Simulation summary

Within LAK on r²SCAN geometries, an In atom (neighbours O at 2.03, 2.10, 2.13 and 2.18 Å; H at 1.94 Å; nearest metal In at 3.21 Å; 1.94 Å from the defect) at an O vacancy holding one H (charge -1; as H on metal; the missing O was bonded to 3 In and 1 Zn; nearest metals In at 1.7 Å, Zn at 2.0 Å, In at 2.5 Å, In at 2.7 Å and In at 2.8 Å) in amorphous InGaZnO4 of low density (5.53 g/cm³) (remark: such values missed their lab check, which had only other elements; a learned potential made the glass; it may ionize in a larger cell; metals trap two of the electrons, and in HSE06 such forms are almost never as stable as charge +1) is found to have a ¹¹⁵In quadrupolar coupling constant C_Q of 212 MHz and a η (EFG) of 0.69.